[r2SCAN on HSE06 geometries] 4H-CSi in P6_3mc, (Ti_Si + F_C) complex, 4H polytype, charge 0, spin 1/2, on the hexagonal site of Si and the quasi-cubic site of C, about Cs symmetry, nucleus: Si with 4 C at 1.88 to 1.90 Å, 5.21 Å from the atom with the most spin, mean of 2 alike (remark: the isotropic part lacks core polarization): isotropic ²⁹Si hyperfine coupling a = -21.6 MHz, axial ²⁹Si hyperfine coupling b (A∥ = a + 2b) = -1.64 MHz